DFT results

r2SCAN+rVV10//rev-vdW-DF2 predicts that the reaction N2H4* → NH2NH* + H* on Ru(0001) precovered with 9.8 CO per nm² (1.02 nm² cell) (remark: not checked against measurements) has an energy of reaction with all species adsorbed separately of -0.47 eV.
DD-PBE0 on HSE06 geometries gives Li on Ga's site next to Si on Ga's site in wurtzite GaN in P63mc (charge +1, spin 1, about C1 symmetry, nucleus: Ga with 4 N at 1.92 to 1.95 Å, 1.95 Å from the atom with the most spin) (remark: the isotropic part lacks core polarization) a ⁶⁹Ga isotropic hyperfine coupling of -50.1 MHz and a Ga-69 dipolar hyperfine constant A_dip (A∥ = A_iso + 2A_dip) of 0.89 MHz.